CrO3 (Ama2), neutral O vacancy (site 3 of 3), 32-atom cell / r²SCAN+rVV10 / average nearest-neighbor outward relaxation at the defect site -0.483 Å / maximum host-atom displacement 1.911 Å
ordered Hf<sub>0.2</sub>Zr<sub>0.8</sub>Se<sub>2</sub> (R-3m, no. 166), neutral Se vacancy (site 3 of 5), 45-atom cell / DFT (PBEsol) / average nearest-neighbor outward relaxation at the defect site 0.018 Å / maximum host-atom displacement 0.461 Å
LiCl (Immm, no. 71), neutral Cl vacancy, under +1.6% of biaxial strain in the (110) plane, 32-atom cell / DFT (PBEsol) / average nearest-neighbor outward relaxation at the defect site -0.019 Å / maximum host-atom displacement 0.024 Å
HfZr<sub>2</sub>Se<sub>6</sub> (P-3m1, no. 164), neutral Hf vacancy, 36-atom cell / PBE+D3(BJ) / average nearest-neighbor outward relaxation at the defect site -0.050 Å / maximum host-atom displacement 0.077 Å
molybdenite (MoS<sub>2</sub>) (P6<sub>3</sub>/mmc, no. 194), neutral S vacancy, under +2.4% of biaxial strain in the (0001) plane, 24-atom cell / PBE+D3(BJ) / average nearest-neighbor outward relaxation at the defect site -0.018 Å / maximum host-atom displacement 0.051 Å
NaLiNb2O6 (R3), neutral Na vacancy, 40-atom cell / DFT (PBEsol) / average nearest-neighbor outward relaxation at the defect site 0.065 Å / maximum host-atom displacement 0.083 Å
Ti2CN (R-3m), neutral N vacancy, 28-atom cell / DFT (PBE) / average nearest-neighbor outward relaxation at the defect site 0.083 Å / maximum host-atom displacement 0.087 Å
CdSnSb2 (R3m), neutral Cd-on-Sb antisite (next to 3 Cd and 1 Sn), 28-atom cell / DFT (PBEsol) / average nearest-neighbor outward relaxation at the defect site 0.002 Å / maximum host-atom displacement 0.533 Å
BiSb<sub>7</sub> (R3m, no. 160), neutral Sb vacancy (site 1 of 3), 32-atom cell / DFT (r2SCAN) / average nearest-neighbor outward relaxation at the defect site -0.340 Å / maximum host-atom displacement 0.584 Å
LiNbO2 (P63/mmc), neutral O vacancy, 32-atom cell / DFT (r2SCAN) / average nearest-neighbor outward relaxation at the defect site 0.035 Å / maximum host-atom displacement 0.075 Å
BiSb3Se2Te4 (Cm), neutral Sb vacancy (site 3 of 3), 30-atom cell / PBE+D3(BJ) / average nearest-neighbor outward relaxation at the defect site -0.032 Å / maximum host-atom displacement 0.193 Å
ordered Sn<sub>0.5</sub>Ge<sub>0.25</sub>Si<sub>0.25</sub>O<sub>2</sub> (Cmmm, no. 65), neutral O vacancy (next to 1 Si and 2 Sn), 24-atom cell / DFT (PBE) / average nearest-neighbor outward relaxation at the defect site -0.092 Å / maximum host-atom displacement 0.225 Å
TiVGe4 (F222), neutral Ti-on-V antisite, 36-atom cell / DFT (r2SCAN) / average nearest-neighbor outward relaxation at the defect site 0.021 Å / maximum host-atom displacement 0.031 Å
ordered Mg<sub>0.5</sub>Zn<sub>0.5</sub>WO<sub>4</sub> (P2, no. 3), neutral Mg on the W site (site 1 of 2), 24-atom cell / DFT (PBEsol) / average nearest-neighbor outward relaxation at the defect site 0.121 Å / maximum host-atom displacement 0.180 Å
NbW2ReS8 (Pmm2), neutral Re-on-S antisite (site 3 of 4), 24-atom cell / rev-vdW-DF2 / average nearest-neighbor outward relaxation at the defect site 0.045 Å / maximum host-atom displacement 0.204 Å
NbSi2 (P3212), neutral Si vacancy, 27-atom cell / DFT (PBE) / average nearest-neighbor outward relaxation at the defect site -0.025 Å / maximum host-atom displacement 0.097 Å
Mo2Se3Te (P3m1), neutral Mo vacancy (next to 3 Se and 3 Te), 24-atom cell / rev-vdW-DF2 / average nearest-neighbor outward relaxation at the defect site -0.065 Å / maximum host-atom displacement 0.101 Å
ordered Ge<sub>1.5</sub>Si<sub>1.5</sub>N<sub>4</sub> (P31c, no. 159), neutral N vacancy (next to 1 Ge and 2 Si), 28-atom cell / DFT (r2SCAN) / average nearest-neighbor outward relaxation at the defect site -0.058 Å / maximum host-atom displacement 0.222 Å
ordered Sn<sub>0.125</sub>Si<sub>0.375</sub>Ge<sub>0.5</sub> (Pmm2, no. 25), neutral Si on the Sn site, 32-atom cell / DFT (PBEsol) / average nearest-neighbor outward relaxation at the defect site -0.166 Å / maximum host-atom displacement 0.169 Å
ordered Al<sub>0.75</sub>In<sub>0.25</sub>P (P-43m, no. 215), neutral In on the P site, 32-atom cell / DFT (PBEsol) / average nearest-neighbor outward relaxation at the defect site 0.202 Å / maximum host-atom displacement 0.242 Å
gray As, neutral vacancy, 32-atom cell / PBE+D3(BJ) / average nearest-neighbor outward relaxation at the defect site -0.173 Å / maximum host-atom displacement 0.173 Å
cubic InAs (F-43m, no. 216), neutral In vacancy, 32-atom cell / DFT (PBE) / average nearest-neighbor outward relaxation at the defect site -0.299 Å / maximum host-atom displacement 0.299 Å
GaAl<sub>5</sub>N<sub>6</sub> (P3m1, no. 156), neutral Al vacancy (site 4 of 5), 48-atom cell / DFT (PBEsol) / average nearest-neighbor outward relaxation at the defect site 0.209 Å / maximum host-atom displacement 0.242 Å
HfZr2N3 (P-3m1), neutral N vacancy (next to 3 Hf and 3 Zr), 24-atom cell / DFT (PBEsol) / average nearest-neighbor outward relaxation at the defect site 0.037 Å / maximum host-atom displacement 0.038 Å